First-principles data

ωB97X-D3(BJ) gives the product-complex minimum on the gas-phase potential energy surface for the protolysis Pt(CH2CHCH2)2 + HBr → Pt(CH2CHCH2)Br + CH3CHCH2 (singlet) a d(H–C) for the bond formed by the reaction of 1.10 Å and a H–C Mayer BO (bond made in the reaction) of 0.96.

ωB97X-D3(BJ) predicts that the transition state of the gas-phase protolysis In(CH3)I2 + HI → InI3 + CH4 (singlet path) has a r(H–C) for the bond being formed of 1.63 Å and a Mayer bond index for the forming H-C bond of 0.23.

ωB97X-D3(BJ) gives the product complex of the gas-phase protolysis Rh(MeCp)(chd) + CH3SH → Rh(CH3S)(chd) + MeCpH (singlet; MeCpH: 1-methylcyclopentadiene, chd: 1,3-cyclohexadiene) a d(H–C) for the bond formed by the reaction of 1.10 Å and a H–C Mayer BO (bond made in the reaction) of 0.93.

ωB97X-D3(BJ) predicts that the transition state of the gas-phase protolysis Sc(Me-amd)Cp2 + HCl → Sc(Me-amd)CpCl + CpH (singlet path; Me-amd: N,N'-dimethylacetamidinate) has a r(H–C) for the bond being formed of 1.42 Å and a Mayer bond index for the forming H-C bond of 0.36.

ωB97X-D3(BJ) predicts that the transition state for conversion of Ta(CH3)3Cl2 and HCOOH into Ta(HCOO)(CH3)2Cl2 and CH4 by homogeneous vapor-phase protonolysis (singlet path) has a r(H–C) for the bond being formed of 1.49 Å and a Mayer bond index for the forming H-C bond of 0.35.